First-principles data

With r2SCAN+rVV10 with HSE06 band edges, we obtain for P42/mnm MgF2(100) on P4mm BaTiO3(100) a band offset VBM(film) − VBM(substrate) of -3.53 eV and a band offset CBM(film) − CBM(substrate) of 2.81 eV.

With r2SCAN+rVV10 with HSE06 band edges, we obtain for lead sulfide (110) deposited on silver copper sulfide (010) a band offset VBM(film) − VBM(substrate) of 0.899 eV and a band offset CBM(film) − CBM(substrate) of 0.213 eV.

With r2SCAN+rVV10 with HSE06 band edges, we obtain for strontium metavanadate (001) deposited on trigonal germanium dioxide (10-11) a band offset VBM(film) − VBM(substrate) of 0.876 eV and a band offset CBM(film) − CBM(substrate) of -0.351 eV.

With r2SCAN+rVV10 with HSE06 band edges, we obtain for gallium antimonide (100) deposited on tetraindium tritelluride (010) a band offset VBM(film) − VBM(substrate) of -0.0168 eV and a band offset CBM(film) − CBM(substrate) of 0.131 eV.